When ZrRh4Al3 [R-3m] is calculated with DFT (r2SCAN), the real dielectric function ε_1(633 nm) is 5.4 and the imaginary relative permittivity (2nk) at 633 nm is 19.
When Ag2Au5Sb [Cmmm, #65] is calculated with DFT (r2SCAN), the real dielectric function ε_1(633 nm) is -16 and the imaginary relative permittivity (2nk) at 633 nm is 14.